Formula; Symmetry; System; Functional; Lattice constant a [Å]; Lattice constant b [Å]; Lattice constant c [Å]; Density [g/cm³]; Mean distance to the nearest neighbour [Å]; Shortest distance from Al to its first shell of neighbours [Å]
GaAl2; C2/c; at 8 GPa; DFT (PBEsol); 4.878; 8.336; 4.813; 4.478; 2.761; 2.761